Calculated properties

PtCu in R-3m was studied in GGA-PBE, where its volume equals 14 Å³ per atom.